Calculated properties

Task: estimate the DFT-HSE06 result for tetragonal ordered AlP0.8Sb0.2(100) in I-4 (8.8 Å film).
Answer: avg. NN distance rNN 2.379 Å, vertical distance between the film's topmost and bottommost nuclei 7.354 Å and separation of the closest pair of atoms 2.280 Å

Q: What does DFT-HSE06 give for tetragonal double perovskite AgAuCl6Cs2(100) (14.4 Å film)?
A: The avg. NN distance rNN is 2.591 Å, the vertical distance between the film's topmost and bottommost nuclei is 14.56 Å and the separation of the closest pair of atoms is 2.289 Å.

Q: What does r2SCAN+D3(BJ) give for a 2D sheet of hexagonal MoSeTe in P6_3mc (1 layer)?
A: The avg. NN distance rNN is 2.599 Å, the thickness between the outermost atoms is 3.459 Å and the a-axis lattice constant is 3.420 Å.

Q: What does DFT-r2SCAN give for tetragonal Mg2ScZn(100) in I4/mmm (9.0 Å film)?
A: The avg. NN distance rNN is 2.855 Å, the vertical distance between the film's topmost and bottommost nuclei is 6.913 Å and the separation of the closest pair of atoms is 2.747 Å.